SrPb3Ba2B2N6 (space group I4mm); PET-MAD-S 1.6 (machine-learned potential) (remark: doubtful: the cell and its end members may not have kept one structure); mixing enthalpy with respect to P4/mmm Sr<sub>2</sub>BaBN<sub>3</sub> and P4/mmm Pb<sub>2</sub>BaBN<sub>3</sub>: -28.84 meV atom⁻¹